formula; symmetry; method; result
Y4GaSbTe2; P2/m; r²SCAN+rVV10; "unscreened Drude plasma energy 2.12 eV; smallest eigenvalue of the unscreened plasma frequency tensor 1.96 eV; energy of the lowest plasmon mode 15.15 eV; solar-weighted absorptance of an optically thick sample 60 %; luminous transmittance of a 10 nm thick film 46 %; hyperbolic bandwidth 0.00 eV"
Y₃Cu₂Al₄; #12; r²SCAN; "unscreened Drude plasma energy 3.29 eV; smallest eigenvalue of the unscreened plasma frequency tensor 2.91 eV; energy of the lowest plasmon mode 13.66 eV; Q_LSP (−ε′/ε″) at 633 nm 0.35; solar-weighted absorptance of an optically thick sample 43 %; luminous transmittance of a 10 nm thick film 39 %"
Ca₂SnGe₂; #127; r²SCAN; "unscreened Drude plasma energy 4.13 eV; smallest eigenvalue of the unscreened plasma frequency tensor 3.23 eV; energy of the lowest plasmon mode 13.54 eV; Q_LSP (−ε′/ε″) at 633 nm 0.11; solar-weighted absorptance of an optically thick sample 44 %; luminous transmittance of a 10 nm thick film 22 %"
La2PdZn3; Fmmm; r²SCAN; "unscreened Drude plasma energy 3.76 eV; smallest eigenvalue of the unscreened plasma frequency tensor 3.29 eV; energy of the lowest plasmon mode 11.95 eV; Q_LSP (−ε′/ε″) at 633 nm 1.0; solar-weighted absorptance of an optically thick sample 32 %; luminous transmittance of a 10 nm thick film 39 %"
Zr2GaN; R3m; r²SCAN; "unscreened Drude plasma energy 3.96 eV; smallest eigenvalue of the unscreened plasma frequency tensor 2.97 eV; energy of the lowest plasmon mode 15.39 eV; solar-weighted absorptance of an optically thick sample 46 %; luminous transmittance of a 10 nm thick film 23 %; hyperbolic bandwidth 0.00 eV"
Pd₃Pt₂Zn₃; #71; r²SCAN; "unscreened Drude plasma energy 5.52 eV; smallest eigenvalue of the unscreened plasma frequency tensor 4.97 eV; Q_LSP (−ε′/ε″) at 633 nm 0.34; solar-weighted absorptance of an optically thick sample 34 %; luminous transmittance of a 10 nm thick film 23 %; hyperbolic bandwidth 0.00 eV"
Ta₂WRh₉; #123; r²SCAN; "unscreened Drude plasma energy 5.23 eV; smallest eigenvalue of the unscreened plasma frequency tensor 4.98 eV; energy of the lowest plasmon mode 10.01 eV; solar-weighted absorptance of an optically thick sample 37 %; luminous transmittance of a 10 nm thick film 8 %; hyperbolic bandwidth 0.00 eV"
YRuP; #62; r²SCAN; "unscreened Drude plasma energy 2.12 eV; smallest eigenvalue of the unscreened plasma frequency tensor 1.73 eV; energy of the lowest plasmon mode 19.01 eV; solar-weighted absorptance of an optically thick sample 51 %; luminous transmittance of a 10 nm thick film 31 %; hyperbolic bandwidth 0.00 eV"